DFT results

Ti4CN3 (P4/mmm) was studied in DFT (PBEsol), where its mean atomic volume equals 9 Å3/atom.

Within DFT (PBE), Co6 Ta1 W1 (P6̄m2) is found to have a formation energy of -0.2 eV/atom.

Within r2SCAN+D3(BJ)-ATM, C5 Hf3 Nb2 (R3̄m) is found to have a density of electronic states g(E) within roughly 0.4 eV on either side of the Fermi level of 0.263 states/eV per atom.

Within HSE06@PBE, the (110) face of Cl2 K1 Rb1 (P4/mmm) (16.4 Å film) is found to have an ionization energy of 7.1 eV.

Within DFT (PBEsol), TiMoN2O2 (C2/m) is found to have a lowest zone-centre optic mode frequency (negative when imaginary) of 77.21 cm^-1, an average electronic part of the relative permittivity of 10.02 and a directionally averaged long-wavelength refractive index of 3.165.

Within DFT (PBEsol), Oᵢ⁰ in Cu₂O (cuprous oxide) (Pn3̄m) (24-atom cell) is found to have a maximum host-atom displacement of 0.416 angstrom.

Within DFT (PBEsol), Ag substituting for Si in alpha-quartz SiO2 (P3221) (1 in 9) is found to have a net magnetic moment of the simulation cell (spin only) of 1 μB and a largest single-site spin moment (m_max) of 0.115 μB.

Within PET-OMat-S (machine-learned potential), V_P⁰ (8-fold site) in alpha-tungsten diphosphide (36-atom cell, P-rich) is found to have an E_f of 1.8 eV.